Calculated properties

| crystal | space group | functional | remark | theoretical energy gap [eV] | lab value |
|---|---|---|---|---|---|
| Pt₃Pr₄Te | No. 194 | HSE06 | 4f levels left out | 0.00 | - |
| aluminum sulfide (Al₂S₃) | No. 167 | HSE06 | - | 3.37 | Al2S3 (α, P61): band gap = 4.1 eV (300 K) |